Ni2CuZn (space group Fm-3m) by PBEsol → density of states N(E) averaged over approximately EF ± 0.4 eV 0.499 states/eV per atom
Ru8CuAl7 (space group I4/mmm), In substituting for Al (site 2 of 3), 1 in 14 by optB86b-vdW → density of states N(E) averaged over approximately EF ± 0.4 eV 0.854 states/eV per atom
La3In4Cl (space group I4/mcm) by r2SCAN+D4 → density of states N(E) averaged over approximately EF ± 0.4 eV 0.365 states/eV per atom
Ta2Nb3N5 (space group P-6m2), oxygen substituting for nitrogen (site 3 of 3), 6.67% O by PBEsol → density of states N(E) averaged over approximately EF ± 0.4 eV 0.097 states/eV per atom
Au3Ag3Sn2 (space group P-6m2), neutral gold vacancy, 24-atom cell by PBE → density of states N(E) averaged over approximately EF ± 0.4 eV 0.292 states/eV per atom
TaMoC2 (space group P-6m2), neutral tantalum antisite on the molybdenum site, 36-atom cell by r2SCAN → density of states N(E) averaged over approximately EF ± 0.4 eV 0.538 states/eV per atom
ScCd3 (space group P6_3/mmc) by PBE → density of states N(E) averaged over approximately EF ± 0.4 eV 0.591 states/eV per atom
Hf7TiC5 (space group Cm) by WC → density of states N(E) averaged over approximately EF ± 0.4 eV 0.430 states/eV per atom